Simulation summary

Measurements on Ga2S3 (Cc) find a formation enthalpy of -516.3 kJ/mol (298 K). LDA gives hexagonal Ga2S3 [P61] (remark: doubtful: it includes the strain energy of another functional's geometry) a ΔEf of -0.74 eV per atom.
LAK predicts that monoclinic Mg2GaAl2InO8 [Cm, monoclinic] (remark: doubtful: it includes the strain energy of another functional's geometry) has a ΔEf of -2.76 eV per atom.